Within r2SCAN, O_i in low-density a-InGaZnO4 (ρ = 5.53 g/cm³) (O_a–O_b peroxo species when q = 0, r(O_a–In) = 2.29, 2.29 Å, r(O_b–In) = 2.12, 2.22, 2.31 Å) (remark: a learned potential made the glass; not checked against measurements, and a related check on crystals missed; the RPA puts such levels lower in energy; one site in one model) is found to have a transition level below conduction band (0/-2) of 1.00 eV.